crystal  space group  system  method  remark  spin-spin dipolar zero-field splitting parameter D [MHz]  magnitude of the spin-spin contribution to the fine-structure parameter E [MHz]
3C-SiC  F-43m  N on C's site next to a vacancy of Si, 3C polytype, charge -1, spin 1, about C3v symmetry  PBEsol on HSE06 geometries  such values missed their lab check; not corrected for spin contamination  1772  0.00